DFT results

Mg3Sc (P63/mmc)
functional: SCAN+rVV10
V/N: 22.5 Å^3/atom

ZnPd2In (Fm-3m)
functional: optB88-vdW
V/N: 16.5 Å^3/atom